Computed values

| Formula | Symmetry | Case | Method | E_vac − EF [eV] |
|---|---|---|---|---|
| Ba3Sr2Pd intermetallic | Immm | (010) face, 9.3 Å thick film | DFT-PBEsol | 2.44 |
| MoCo3Ni4 intermetallic | I4/mmm | (100) face, 8.7 Å thick film | DFT-PBEsol | 4.82 |